{"formula": "Ti3Ni2Si4", "sg": "C2/m, No. 12", "case": "Ag substituting for Ni (Ag_Ni), on 1 of 8 sublattice sites", "xc": "optPBE-vdW", "density of states N(E) averaged over approximately E_F ± 0.4 eV [states/eV per atom]": 0.538}
{"formula": "Ba2PN3", "sg": "P-1", "case": "(001) surface, 6.3 Å film", "xc": "r2SCAN+D3(BJ)-ATM+SOC", "remark": "doubtful: it includes the strain energy of another functional's geometry", "surface formation energy [J m-2]": 0.87}
{"formula": "Hf3ZnO", "sg": "Cmcm, No. 63", "case": "In substituting for Zn (In_Zn), on 1 of 6 sublattice sites", "xc": "HSE06", "substitution energy E_sub [eV]": 0.33}
{"formula": "ZnCdO4", "sg": "P2_1/c, No. 14", "xc": "MACE-MPA-0 (machine-learned potential)", "polycrystalline shear modulus in the Voigt-Reuss-Hill approximation [GPa]": 40.20, "aggregate Young's modulus Y (VRH) [GPa]": 109.0, "Γ-point frequency of the computational cell's topmost phonon branch [cm-1]": 750.1, "energy of mixing ΔE_mix (reference states: ZnO2 and CdO2, both in space group Pa-3) [meV atom⁻¹]": 20.25, "Poisson's ratio (Hill)": 0.356, "longitudinal sound speed in the polycrystalline material [km/s]": 5.566}